First-principles data

Formula & System & Theory & Hirshfeld spin population on each carbonyl ligand \\
\hline
gaseous Co(SiCl3)(CO)3⁺ & doublet, cation of: tricarbonyl(trichlorosilyl)cobalt & ωB97X-D3(BJ) & 0.01 \\